First-principles data

GeO8SnZn4 [F-43m] by PBEsol → electron effective mass 0.20 electron masses